## Sr-doped tetragonal (P42/nmc) ZrO2 with Sr on 6.25% of cation sites and compensating vacancies on 3.12% of O sites, film constrained in plane to the (111) net of the polar phase, biaxially strained by -2%, own lowest-energy orientation, alloy modeled by one Zr30Sr2O62 SQS
r2SCAN+rVV10 results
remark: this method missed its lab check; the tetragonal cell is distorted, and is tetragonal only on average; linear only in small fields; functionals disagree widely
orientationally averaged static dielectric constant, clamped cell: 55.3
strain-clamped static relative permittivity normal to the film, c axis at about 55° to the normal: 35.6
smallest principal component of the clamped static dielectric tensor: 23.3
middle eigenvalue of the static dielectric tensor at fixed strain: 31.2
largest eigenvalue of the static dielectric tensor at fixed strain: 111.3

## polar Pca2₁ HfO2 with cation-site fractions of 12.5% Sc and 12.5% Ta, cell and ions relaxed to zero stress, single Hf24Sc4Ta4O64 SQS cell
GGA-PBEsol results
orientationally averaged static dielectric constant, clamped cell: 23.5
ε11^S (static, a = long axis): 21.1
ε22(0), electronic plus ionic, at fixed strain: 26.0
low-frequency dielectric constant along [001], the polar axis, at constant strain: 23.5

## tetragonal (P42/nmc) HfO2 with Y on 6.25% of the cation sites and compensating vacancies on 1.56% of the O sites, clamped to the polar phase's (111) plane at -2% biaxial strain, in its own lowest orientation, one quasi-random Hf30Y2O63 cell
DFT-LDA results
remark: the same calculation in r2SCAN+rVV10 missed its lab check; the tetragonal cell is distorted, and is tetragonal only on average
orientationally averaged static dielectric constant, clamped cell: 36.1
strain-clamped static relative permittivity normal to the film, c axis at about 55° to the normal: 42.3
smallest principal component of the clamped static dielectric tensor: 20.3
middle eigenvalue of the static dielectric tensor at fixed strain: 34.9
largest eigenvalue of the static dielectric tensor at fixed strain: 53.1

## ZrO2 in the tetragonal P42/nmc phase with 6.25% germanium substitution on the cation sublattice, film constrained in plane to the (111) net of the polar phase, biaxially strained by +1%, own lowest-energy orientation, alloy modeled by one Zr30Ge2O64 SQS
GGA-PBEsol results
remark: the same calculation in r2SCAN+rVV10 missed its lab check
orientationally averaged static dielectric constant, clamped cell: 43.7
strain-clamped static relative permittivity normal to the film, c axis at about 55° to the normal: 34.2
smallest principal component of the clamped static dielectric tensor: 20.4
middle eigenvalue of the static dielectric tensor at fixed strain: 43.3
largest eigenvalue of the static dielectric tensor at fixed strain: 67.4

## rocksalt SrO/BaO (001) superlattice, 1 and 1 cation planes in turn, stress-free, space group P4mm, pseudocubic axes a ≤ b, single domain at 0 K and fixed strain
GGA-PBEsol results
remark: not checked against measurements; functionals disagree over twofold along one direction; functionals disagree on whether it's polar; the cell is polar, so this may be a frozen ferroelectric's response
isotropic average of the static dielectric tensor: 40.3
out-of-plane static dielectric constant: 24.2
εs along a: 48.4
static dielectric constant along b: 48.4
static permittivity parallel to the c axis: 24.2

## polar orthorhombic (Pca21) Hf0.5Zr0.5O2 with Gd on 6.25% of the cation sites, Ce on 3.12% of the cation sites and compensating vacancies on 1.56% of the O sites, stress-free, one quasi-random Zr15Hf14Gd2CeO63 cell
DFT-LDA results
orientationally averaged static dielectric constant, clamped cell: 24.1
ε11^S (static, a = long axis): 20.9
ε22(0), electronic plus ionic, at fixed strain: 25.4
low-frequency dielectric constant along [001], the polar axis, at constant strain: 25.9

## Nd-doped tetragonal (P42/nmc) HfO2 with Nd on 6.25% of cation sites and compensating vacancies on 1.56% of O sites, cell and ions relaxed to zero stress, single Hf30Nd2O63 SQS cell
GGA-PBEsol results
remark: the same calculation in r2SCAN+rVV10 missed its lab check; the tetragonal cell is distorted, and is tetragonal only on average
orientationally averaged static dielectric constant, clamped cell: 40.5
smallest principal component of the clamped static dielectric tensor: 25.0
middle eigenvalue of the static dielectric tensor at fixed strain: 34.1
largest eigenvalue of the static dielectric tensor at fixed strain: 62.3

## vacancy-compensated Sm-doped Hf0.5Zr0.5O2 (monoclinic, P21/c) with 12.5% Sm on cation sites and 3.12% vacancies on O sites, cell and ions relaxed to zero stress, single Hf14Zr14Sm4O62 SQS cell
GGA-PBEsol results
orientationally averaged static dielectric constant, clamped cell: 19.5
smallest principal component of the clamped static dielectric tensor: 16.7
middle eigenvalue of the static dielectric tensor at fixed strain: 20.0
largest eigenvalue of the static dielectric tensor at fixed strain: 21.8

## Sr-doped tetragonal (P42/nmc) ZrO2 with Sr on 3.12% of cation sites and compensating vacancies on 1.56% of O sites, film constrained in plane to the (001) net of the polar phase, biaxially strained by 0%, own lowest-energy orientation, alloy modeled by one Zr31SrO63 SQS
r2SCAN+rVV10 results
remark: this method missed its lab check; functionals disagree widely
orientationally averaged static dielectric constant, clamped cell: 64.1
static permittivity normal to the film at fixed strain, with its fourfold axis in the film's plane: 87.6
smallest principal component of the clamped static dielectric tensor: 20.7
middle eigenvalue of the static dielectric tensor at fixed strain: 62.7
largest eigenvalue of the static dielectric tensor at fixed strain: 108.7

## monoclinic (P21/c) HfO2 where Y and Gd occupy 3.12% and 3.12% of the cation sites and compensating vacancies occupy 1.56% of the O sites, cell and ions relaxed to zero stress, single Hf30YGdO63 SQS cell
GGA-PBEsol results
orientationally averaged static dielectric constant, clamped cell: 18.2
smallest principal component of the clamped static dielectric tensor: 15.1
middle eigenvalue of the static dielectric tensor at fixed strain: 18.9
largest eigenvalue of the static dielectric tensor at fixed strain: 20.5

## polar Pca2₁ HfO2 containing Ni on 6.25% of cation sites together with compensating O-site vacancies on 3.12% of O sites, cell and ions relaxed to zero stress, single Hf30Ni2O62 SQS cell
HSE results
orientationally averaged static dielectric constant, clamped cell: 20.4
ε11^S (static, a = long axis): 18.0
ε22(0), electronic plus ionic, at fixed strain: 21.1
low-frequency dielectric constant along [001], the polar axis, at constant strain: 21.9

## Ba-substituted perovskite SrTiO3 (4 Ba on Sr sites per 8 formula units), one quasi-random cell, (111) film at +2% biaxial strain, space group Cc, pseudocubic axes a ≤ b ≤ c, single domain at 0 K and fixed strain
GGA-PBEsol results
remark: the same calculation in r2SCAN+rVV10 missed its lab check; for one orientation of the dopants; the cell is polar, so this may be a frozen ferroelectric's response; omits the quantum motion that keeps real SrTiO3 non-polar
isotropic average of the static dielectric tensor: 61.7
total (electronic + ionic) out-of-plane dielectric constant: 57.7
εs along a: 52.3
static dielectric constant along b: 66.3
static permittivity parallel to the c axis: 66.3

## tetragonal P42/nmc phase of HfO2 with 12.5% of its cations replaced by Al, one adjacent cation plane after another along the c axis of the polar phase, and 3.12% of its O atoms removed for charge neutrality, fully relaxed Hf28Al4O62 supercell
DFT-LDA results
remark: the same calculation in r2SCAN+rVV10 missed its lab check; the tetragonal cell is distorted, and is tetragonal only on average
orientationally averaged static dielectric constant, clamped cell: 27.5
smallest principal component of the clamped static dielectric tensor: 17.3
middle eigenvalue of the static dielectric tensor at fixed strain: 29.5
largest eigenvalue of the static dielectric tensor at fixed strain: 35.6

## tetragonal (P42/nmc) HfO2 with Co on 3.12% of the cation sites and compensating vacancies on 1.56% of the O sites, stress-free, one quasi-random Hf31CoO63 cell
GGA-PBEsol results
remark: the same calculation in r2SCAN+rVV10 missed its lab check; the tetragonal cell is distorted, and is tetragonal only on average; the cell is held, and may deform if free; linear only in small fields; functionals disagree widely
orientationally averaged static dielectric constant, clamped cell: 107.7
smallest principal component of the clamped static dielectric tensor: 20.2
middle eigenvalue of the static dielectric tensor at fixed strain: 93.7
largest eigenvalue of the static dielectric tensor at fixed strain: 209.1

## polar orthorhombic (Pca21) ZrO2 with Ti on 6.25% of the cation sites, (111) film at +3% biaxial strain, one quasi-random Zr30Ti2O64 cell
DFT-LDA results
remark: not checked against measurements
orientationally averaged static dielectric constant, clamped cell: 35.5
ε⊥ (static, normal to the film plane, fixed strain): 37.3
⟨ε∞⟩: 5.58
ε11^S (static, a = long axis): 24.3
ε22(0), electronic plus ionic, at fixed strain: 37.5
low-frequency dielectric constant along [001], the polar axis, at constant strain: 44.6

## perovskite modification of CaTiO3, (001) film clamped to the lattice of LaNiO3, space group P21/m, pseudocubic axes a ≤ b, single domain at 0 K and fixed strain
GGA-PBEsol results
remark: the same calculation in r2SCAN+rVV10 missed its lab check; a very soft mode makes the permittivity uncertain normal to the film; functionals disagree over twofold along one direction; its symmetry isn't settled; r2SCAN+rVV10 overestimates undoped CaTiO3's permittivity
isotropic average of the static dielectric tensor: 2220
total (electronic + ionic) out-of-plane dielectric constant: 5640
εs along a: 481
static dielectric constant along b: 550
static permittivity parallel to the c axis: 5620

## Sr-doped tetragonal (P42/nmc) Hf0.5Zr0.5O2 with Sr on 9.38% of cation sites and compensating vacancies on 4.69% of O sites, cell and ions relaxed to zero stress, single Zr15Hf14Sr3O61 SQS cell
GGA-PBEsol results
remark: the same calculation in r2SCAN+rVV10 missed its lab check; the tetragonal cell is distorted, and is tetragonal only on average; the cell is held, and may deform if free; nearer to cubic than to tetragonal
orientationally averaged static dielectric constant, clamped cell: 36.5
smallest principal component of the clamped static dielectric tensor: 27.1
middle eigenvalue of the static dielectric tensor at fixed strain: 33.6
largest eigenvalue of the static dielectric tensor at fixed strain: 48.7

## Ca-doped tetragonal (P42/nmc) HfO2 with Ca on 6.25% of cation sites and compensating vacancies on 3.12% of O sites, film constrained in plane to the (111) net of the polar phase, biaxially strained by +2%, own lowest-energy orientation, alloy modeled by one Hf30Ca2O62 SQS
r²SCAN results
remark: the same calculation in r2SCAN+rVV10 missed its lab check; the tetragonal cell is distorted, and is tetragonal only on average; functionals disagree widely
orientationally averaged static dielectric constant, clamped cell: 57.8
strain-clamped static relative permittivity normal to the film, c axis at about 55° to the normal: 23.2
smallest principal component of the clamped static dielectric tensor: 21.2
middle eigenvalue of the static dielectric tensor at fixed strain: 25.4
largest eigenvalue of the static dielectric tensor at fixed strain: 126.8

## perovskite SrTiO3 with 1 In for Ti and 1 Nb for Ti in 4 formula units, lowest arrangement found, stress-free, space group P1, pseudocubic axes a ≤ b ≤ c, single domain at 0 K and fixed strain
DFT-LDA results
remark: the same calculation in r2SCAN+rVV10 missed its lab check; a very soft mode makes the permittivity uncertain along one axis; functionals disagree on how polar it is; the cell is polar, so this may be a frozen ferroelectric's response; omits the quantum motion that keeps real SrTiO3 non-polar
isotropic average of the static dielectric tensor: 148
εs along a: 113
static dielectric constant along b: 181
static permittivity parallel to the c axis: 149

## polar orthorhombic (Pca21) Hf0.5Zr0.5O2 with Ti on 6.25% of the cation sites, (111) film at 0% biaxial strain, one quasi-random Hf15Zr15Ti2O64 cell
GGA-PBEsol results
remark: not checked against measurements
orientationally averaged static dielectric constant, clamped cell: 26.6
ε⊥ (static, normal to the film plane, fixed strain): 26.3
⟨ε∞⟩: 5.47
ε11^S (static, a = long axis): 23.1
ε22(0), electronic plus ionic, at fixed strain: 29.5
low-frequency dielectric constant along [001], the polar axis, at constant strain: 27.2

## polar Pca2₁ Hf0.5Zr0.5O2 containing B on 12.5% of cation sites together with compensating O-site vacancies on 3.12% of O sites, cell and ions relaxed to zero stress, single Hf14Zr14B4O62 SQS cell
r2SCAN+rVV10 results
orientationally averaged static dielectric constant, clamped cell: 22.1
ε11^S (static, a = long axis): 18.6
ε22(0), electronic plus ionic, at fixed strain: 22.2
low-frequency dielectric constant along [001], the polar axis, at constant strain: 25.6

## charge-compensated W-doped monoclinic HfO2 (P21/c) with W on 6.25% of the metal sites and metal vacancies on 3.12% of the metal sites, cell and ions relaxed to zero stress, single Hf29W2O64 SQS cell
r²SCAN results
orientationally averaged static dielectric constant, clamped cell: 18.5
smallest principal component of the clamped static dielectric tensor: 15.9
middle eigenvalue of the static dielectric tensor at fixed strain: 19.3
largest eigenvalue of the static dielectric tensor at fixed strain: 20.2

## vacancy-compensated Sr-doped Hf0.5Zr0.5O2 (monoclinic, P21/c) with 6.25% Sr on cation sites and 3.12% vacancies on O sites, film constrained in plane to the (111) net of the polar phase, biaxially strained by 0%, own lowest-energy orientation, alloy modeled by one Hf15Zr15Sr2O62 SQS
GGA-PBEsol results
remark: not checked against measurements; the monoclinic phase is strongly distorted
orientationally averaged static dielectric constant, clamped cell: 23.4
static relative permittivity perpendicular to the film, strain fixed, long axis ~55° and twofold axis ~55° from the normal, normal in its acute angle: 21.7
⟨ε∞⟩: 4.99
smallest principal component of the clamped static dielectric tensor: 17.8
middle eigenvalue of the static dielectric tensor at fixed strain: 23.1
largest eigenvalue of the static dielectric tensor at fixed strain: 29.4

## m-phase ZrO2 (P21/c) containing gadolinium at 3.12% and tantalum at 3.12% of all cations, cell and ions relaxed to zero stress, single Zr30GdTaO64 SQS cell
HSE results
orientationally averaged static dielectric constant, clamped cell: 19.5
smallest principal component of the clamped static dielectric tensor: 16.3
middle eigenvalue of the static dielectric tensor at fixed strain: 20.3
largest eigenvalue of the static dielectric tensor at fixed strain: 22.0